| compound | space group | case | functional | remark | theoretical min. direct gap [eV] |
|---|---|---|---|---|---|
| CSi9 | I-4 | - | HSE03 | - | 1.540 |
| Ga5PAs3Sb | R3m | - | HSE06 | - | 0.396 |
| Sc2GaN3 | I4/mmm | - | PBEsol0 | - | 2.216 |
| WMo3S8 | Pmm2 | biaxially strained by -2.4% in the (010) plane | HSE06@PBE | - | 1.734 |
| Ga2AlAs3 | P3m1 | - | PBE0@PBE | - | 1.876 |
| phenacite-type Ge3N4 | - | initial symmetry P63/m | PBE0 | - | 3.981 |
| TaNbS5 | Pmn21 | - | PBE0@PBE | - | 2.607 |
| berthierite (FeSb2S4) | - | under an applied pressure of 2 GPa | LDA | doubtful: the gap is so narrow that the bands may be crossed or inverted | 0.518 |